HSE06 run on SnGe5SeTe5 (P1) finished: calculated widest gap near the Fermi level = 0.757 eV, calculated gap between filled and empty levels = 0.757 eV